Simulation summary

Compound & System & Functional & Remark & Result \\
\hline
InGaZnO₄ glass & holes trapped by the film itself & hybrid DFT (HSE06) & this method missed its lab check; a learned potential made the glass & standard deviation over sites of the vertical charge transition level above the VBM, charge +1 to 0 0.28 eV \\
amorphous Si44B37P19 oxide & - & r²SCAN+rVV10 & a learned potential made the glass & constant-volume specific heat (harmonic approximation, 100 K) 0.287 kJ/(kg K); constant-volume specific heat (harmonic approximation, 150 K) 0.434 kJ/(kg K); constant-volume specific heat (harmonic approximation, 200 K) 0.562 kJ/(kg K); constant-volume specific heat (harmonic approximation, 250 K) 0.673 kJ/(kg K); constant-volume specific heat (harmonic approximation, 300 K) 0.769 kJ/(kg K); constant-volume specific heat (harmonic approximation, 400 K) 0.922 kJ/(kg K) \\